Simulation summary

Mo, substitutional Zr impurity (ZrMo), 1 in 32
functional: PBEsol
remark: doubtful
substitution energy: -0.25 eV

GaIrCa$_{2}$O$_{6}$ (C2/m), Al atom occupying a Ga lattice site (AlGa), 1 in 4
functional: PET-OMat-S (machine-learned potential)
substitution energy: -3.12 eV

Ti6CSb (R-3), Pb substituting for Sb, 1 in 4
functional: SG4
remark: doubtful: it includes the strain energy of another functional's geometry
substitution energy: 1.29 eV

Al$_{3}$ZnSc$_{2}$ (R$\bar{3}$m), Nb atom occupying a Sc lattice site (NbSc), 1 in 8
functional: r²SCAN
substitution energy: 0.57 eV

CsAuH3 (I4/mmm), Ba substituting for Cs, 1 in 6
functional: vdW-DF2
remark: doubtful: it includes the strain energy of another functional's geometry
substitution energy: 0.32 eV

Al$_{2}$GaInP$_{4}$ (I$\bar{4}$), Cd atom occupying an Al lattice site (CdAl) (site 2 of 2), 1 in 10
functional: SCAN+rVV10
remark: doubtful: it includes the strain energy of another functional's geometry
substitution energy: 2.21 eV

Au$_{3}$Ni$_{3}$Te$_{8}$ (R$\bar{3}$m), Bi atom occupying an Au lattice site (BiAu) (6-fold site), 1 in 6
functional: SOGGA
substitution energy: 0.46 eV

Ga$_{6}$Pd$_{4}$Ca (P$\bar{6}$m2), Ni atom occupying a Pd lattice site (NiPd) (9-fold site), 1 in 12
functional: r²SCAN
substitution energy: 0.35 eV

1T-TaS$_{2}$, Pt atom occupying a Ta lattice site (PtTa), 1 in 9
functional: MACE-MPA-0 (machine-learned potential)
remark: doubtful: it includes the strain energy of another functional's geometry
substitution energy: 2.68 eV

Ir$_{2}$Si (Pnma), Au atom occupying a Si lattice site (AuSi), 1 in 8
functional: r²SCAN
substitution energy: 3.91 eV

Pt7Cu5 (C2), Ni substituting for Pt (site 3 of 5), 1 in 21
functional: r²SCAN+rVV10
remark: doubtful: it includes the strain energy of another functional's geometry
substitution energy: 0.18 eV

W$_{2}$NbTaC$_{3}$ (R3m), Si atom occupying a C lattice site (SiC) (site 3 of 3), 1 in 12
functional: PBEsol
substitution energy: 2.95 eV

NiPd$_{3}$Co$_{2}$ (Cm), Cu atom occupying a Ni lattice site (CuNi), 1 in 6
functional: r²SCAN
remark: doubtful: the cells may differ in a second way, such as a distortion that only some of them made, so their differences needn't come from the stated change
substitution energy: -0.05 eV

CdI2-type SiS$_{2}$, Sn atom occupying a S lattice site (SnS), 1 in 48
functional: SevenNet-l3i5+D3(BJ) (machine-learned potential)
substitution energy: 1.15 eV

gamma-Ag$_{3}$SI, Br atom occupying an I lattice site (BrI), 1 in 9
functional: r²SCAN+D3(BJ)-ATM
substitution energy: -0.26 eV

Cu$_{2}$La$_{2}$O$_{5}$ (Pbam), Na atom occupying a La lattice site (NaLa), 1 in 8
functional: r²SCAN
remark: doubtful
substitution energy: 5.05 eV

ZnHgSSe (Cm), N atom occupying a S lattice site (NS) (next to 1 Hg and 3 Zn), 1 in 9
functional: r²SCAN
substitution energy: 3.35 eV

huanzalaite (WMgO$_{4}$), Se atom occupying a W lattice site (SeW), 1 in 8
functional: r²SCAN
substitution energy: 7.75 eV

RuO$_{2}$ (Pa$\bar{3}$), Hf atom occupying a Ru lattice site (HfRu), 1 in 8
functional: PBEsol
substitution energy: -5.57 eV

SnGa$_{4}$Sb$_{2}$Se (I$\bar{4}$2m), S atom occupying a Sb lattice site (SSb), 1 in 8
functional: MS0
remark: doubtful: it includes the strain energy of another functional's geometry
substitution energy: -0.05 eV

L12 Pd$_{3}$Ti, Cd atom occupying a Pd lattice site (CdPd), 1 in 24
functional: PBEsol+SOC
substitution energy: 1.56 eV

HgCd$_{3}$SeTe$_{3}$ (P3m1), As atom occupying a Te lattice site (AsTe) (next to 4 Cd), 1 in 12
functional: r²SCAN
substitution energy: 1.47 eV

CuAl2-type Cr$_{2}$B, Co atom occupying a Cr lattice site (CoCr), 1 in 16
functional: PBEsol
substitution energy: 0.19 eV

AlTi$_{3}$C$_{2}$ MAX phase, Na atom occupying a Ti lattice site (NaTi) (3-fold site), 1 in 24
functional: r²SCAN
substitution energy: 4.91 eV